Calculated properties

Crystal & Case & Theory & Remark & Final KE of the retained atoms (t = 114 fs) [eV] & Change in potential energy ΔU at the end of the trajectory, t = 114 fs [eV] & Heat carried away to the surrounding material via damping during the entire 114 fs simulation [eV] \\
\hline
clean (100)-oriented tungsten surface & one impact of a neutral 8 eV He atom, incident along the normal, on a line that passes 1.65 Å from W at the top and 1.80 Å from W at the top, slab at 0 K & r2SCAN molecular dynamics & one trajectory, not a mean & 0.36 & 0.32 & 0.02 \\